Task: estimate the PBEsol result for MgTa2Se4 [Pnnm].
Answer: calculated Eg 0.34 eV

Q: What does HISS give for Ni2SeS3 [P-3m1]?
A: The calculated Eg is 0.00 eV.

Task: estimate the PBEsol result for Cu substituting for Ni in NiGa5 [I4/mcm] (1 in 4) (remark: doubtful).
Answer: D(E) averaged from about 0.4 eV below to about 0.4 eV above EF 0.239 states/eV per atom

Q: What does PET-OMAD-S (machine-learned potential) give for As substituting for Si (next to 3 Co and 1 Ni) in TaCoNiSi3 [R3m] (1 in 12)?
A: The substitution energy E_sub is 0.85 eV.

Q: What does r2SCAN give for Te substituting for P (next to 1 Al and 3 In) in InAl3P2As2 [P3m1] (1 in 18)?
A: The substitution energy E_sub is 1.66 eV.

Q: What does HSE06 give for Zr substituting for Ti in Sr3TiO5 [I4/mcm] (1 in 4)?
A: The unit-cell edge length a is 6.923 Å, the cell parameter along the c axis is 11.61 Å, the average distance from the dopant site to its 4 nearest neighbors is 1.927 Å and the volume change per atom is 1.811 %.

Q: What does r2SCAN give for a neutral Cu-on-Hf antisite in KCuHfS3 [Cmcm] (36-atom cell) (remark: doubtful: the moment doesn't fit the electron count, so bands are partly filled on this k-mesh)?
A: The total magnetization of the cell is 2.602 μ_B and the max. atomic spin moment ms is 0.464 μ_B.

Q: What does r2SCAN give for Co4Ga3Mg [R-3m, rhombohedral]?
A: The lowest optical phonon frequency at Γ (imaginary shown as negative) is 139.3 cm⁻¹.

Task: estimate the PBEsol+D3(BJ) result for AuLaSSrTe2(0 1 0) surface [Cmcm, orthorhombic] (21.6 Å film).
Answer: EA 2.73 eV

Q: What does HSEsol give for the (10-10) surface of BaPdAg2In4 [R-3m] (5.4 Å film)?
A: The calculated Eg is 0.00 eV.

Task: estimate the HSE06 result for the point defect Al_Ti in Ge3O8Ti [Pmmm, orthorhombic] (1 in 4).
Answer: calculated largest spacing between adjacent energy levels near the Fermi level 3.310 eV and calculated HOMO-LUMO gap 0.000 eV

Task: estimate the HSE06 result for AlPt4Sc2Si(0 1 0) surface [Amm2, orthorhombic] (7.1 Å film).
Answer: calculated Eg 0.00 eV

Q: What does r2SCAN give for BaSr7Pd2Au6 [Fmm2]?
A: The average distance d_avg from Ba to the 7 nearest atoms is 3.349 Å.

Task: estimate the r2SCAN result for O substituting for N (site 2 of 2) in TaCrN [P31m] (1 in 9).
Answer: D(E) averaged from about 0.4 eV below to about 0.4 eV above EF 0.705 states/eV per atom

Experiment gives undoped MgTiO3 (R-3) a band gap of 3.7 eV (298 K).
Task: estimate the HSE06 result for the point defect Ca_Mg in ilmenite magnesium titanate (1 in 14).
Answer: calculated largest spacing between adjacent energy levels near the Fermi level 5.336 eV and calculated HOMO-LUMO gap 5.336 eV

Q: What does HSE06 give for Br4NaTl3 [Cmmm, orthorhombic] (remark: doubtful: it includes the strain energy of another functional's geometry)?
A: The enthalpy of formation is -1.15 eV/atom.

Task: estimate the HSE06 result for CuLa2Sn6(0 1 0) surface [Amm2, orthorhombic] (8.9 Å film).
Answer: calculated Eg 0.00 eV

Task: estimate the HISS+SOC result for AsBiCa2Cd(1 0 0) surface [Cmc21, orthorhombic] (8.9 Å film).
Answer: calculated minimum direct band gap 0.590 eV

Q: What does HSE06 give for NZn3Zr3 [Fd-3m, cubic]?
A: The enthalpy of formation is -0.80 eV/atom.

Task: estimate the SevenNet-l3i5 (machine-learned potential) result for ordered Hg0.4Zn0.6Te(0 1 0) surface [Cm, monoclinic] (8.8 Å film).
Answer: surface energy per unit area 0.14 J m⁻²

Task: estimate the rVV10 result for a two-dimensional structure of GeMnTe3 [R-3, rhombohedral] (1 layer).
Answer: work function 4.65 eV

Task: estimate the PBEsol result for the point defect V_Fe× (site 1 of 2) in Fe2Lu [P63/mmc, hexagonal] (36-atom cell, Fe-rich).
Answer: formation enthalpy 2.44 eV

Q: What does HSE06 give for the point defect K_i× in InKO2 [R-3m, rhombohedral] (28-atom cell, from the pure elements) (remark: doubtful: it includes the strain energy of another functional's geometry)?
A: The formation enthalpy is 5.30 eV.

Task: estimate the PBEsol result for In3Se8Sn3 [R-3m, rhombohedral].
Answer: D(E) averaged from about 0.4 eV below to about 0.4 eV above EF 0.404 states/eV per atom